{"compound": "trigonal BaMg2P2O8", "space_group": "No. 147", "method": "r2SCAN", "magnetic moment [μB/atom]": 0.00}
{"compound": "Cr2SbO6", "space_group": "P-31c", "method": "r2SCAN", "magnetic moment [μB/atom]": 0.56}
{"compound": "orthorhombic rubidium gold oxide (RbAuO2)", "space_group": "No. 63", "method": "r2SCAN", "magnetic moment [μB/atom]": 0.00}
{"compound": "LiCa2CuN2", "space_group": "Pmmm", "method": "r2SCAN", "magnetic moment [μB/atom]": 0.00}
{"compound": "Ba4Zr5O14", "space_group": "Cmmm", "method": "r2SCAN", "magnetic moment [μB/atom]": 0.00}
{"compound": "triclinic TaCsB2O6", "space_group": "No. 2", "method": "r2SCAN", "magnetic moment [μB/atom]": 0.00}
{"compound": "tetragonal gadolinium yttrium cobalt boride (GdYCo4B4)", "space_group": "No. 123", "method": "r2SCAN", "magnetic moment [μB/atom]": 0.00}
{"compound": "orthorhombic vanadium(IV) oxychloride", "space_group": "No. 44", "method": "r²SCAN+U", "magnetic moment [μB/atom]": 0.00}
{"compound": "hexagonal AgLa3SiS7", "space_group": "No. 173", "method": "HSE06", "magnetic moment [μB/atom]": 0.00}
{"compound": "orthorhombic CeRuCu intermetallic", "space_group": "No. 62", "method": "r2SCAN", "magnetic moment [μB/atom]": 0.00}
{"compound": "YIr2P2", "space_group": "C2", "method": "r2SCAN", "magnetic moment [μB/atom]": 0.00}
{"compound": "hexagonal YIr3Ga2 intermetallic", "space_group": "No. 191", "method": "r2SCAN", "magnetic moment [μB/atom]": 0.00}
{"compound": "triclinic calcium nickel oxide (CaNi2O5)", "space_group": "No. 2", "method": "r²SCAN+U", "magnetic moment [μB/atom]": 0.00}
{"compound": "LaNi2H7", "space_group": "Amm2", "method": "r2SCAN", "magnetic moment [μB/atom]": 0.00}
{"compound": "tetragonal calcium pernitride", "space_group": "No. 139", "method": "PBE", "magnetic moment [μB/atom]": 0.00}
{"compound": "tetragonal Pt3Ga intermetallic", "space_group": "No. 123", "method": "r2SCAN", "magnetic moment [μB/atom]": 0.00}
{"compound": "orthorhombic potassium scandium fluoride (KSc2F7)", "space_group": "No. 65", "method": "r2SCAN", "magnetic moment [μB/atom]": 0.00}
{"compound": "LiSrBO3", "space_group": "C2/m", "method": "HSE06", "magnetic moment [μB/atom]": 0.00}
{"compound": "triclinic Pd2Se3Cl", "space_group": "No. 2", "method": "r²SCAN+rVV10", "magnetic moment [μB/atom]": 0.00}
{"compound": "tetragonal ordered Na0.25Li0.75NH2", "space_group": "No. 82", "method": "HSE06", "magnetic moment [μB/atom]": 0.00}
{"compound": "monoclinic zinc aluminum telluride", "space_group": "No. 7", "method": "r²SCAN+rVV10", "magnetic moment [μB/atom]": 0.00}
{"compound": "hexagonal KTlPb intermetallic", "space_group": "No. 194", "method": "HSE06", "magnetic moment [μB/atom]": 0.00}
{"compound": "cubic Li3In intermetallic", "space_group": "No. 225", "method": "PBE", "magnetic moment [μB/atom]": 0.00}
{"compound": "rhombohedral CsClF2", "space_group": "No. 166", "method": "r²SCAN+rVV10", "magnetic moment [μB/atom]": 0.00}